Computed values

When Au2AsPO8 (space group P-4) is calculated with MACE-MPA-0 (machine-learned potential), the bulk modulus B is 42 GPa. We ran SevenNet-l3i5 (machine-learned potential) on orthorhombic AlCuNi (space group Cmcm) (remark: doubtful: it relaxed to a cell whose proportions differ from the given one's by over 8%) and found that its bulk modulus B is 150 GPa. We ran PET-OMat-S (machine-learned potential) on hexagonal Zn3Pd2PtZr3 (space group P-62m) and found that its bulk modulus B is 127 GPa. When orthorhombic Al5Co6Ti (space group Cmmm) is calculated with MACE-MPA-0 (machine-learned potential), the bulk modulus B is 190 GPa. When tetragonal Cu4Ac4O4SeS3 (space group I4mm) is calculated with MACE-MPA-0 (machine-learned potential), the bulk modulus B is 70 GPa. We ran DFT (PBEsol) on triclinic WMo3Cu4O14 (space group P1) (remark: doubtful: the cell isn't fully relaxed) and found that its bulk modulus B is 61 GPa. We ran DFT (PBEsol) on orthorhombic La5Mg6Sr (space group Immm) and found that its bulk modulus B is 34 GPa. When rhombohedral Ta15Ba2O32 (space group R-3) is calculated with MACE-MPA-0 (machine-learned potential), the bulk modulus B is 134 GPa. We ran PET-OMAD-S (machine-learned potential) on monoclinic Lu4Na4Se5S3 (space group Cm) and found that its bulk modulus B is 41 GPa. We ran DFT (PBEsol) on rhombohedral BiHgAs (space group R3m) and found that its bulk modulus B is 26 GPa. When triclinic ordered Hf2.5Zr0.5Se4 (space group P1) is calculated with PET-MAD-S 1.6 (machine-learned potential), the bulk modulus B is 86 GPa. When orthorhombic La4HF3Cl8 (space group Imm2) is calculated with rVV10, the bulk modulus B is 33 GPa.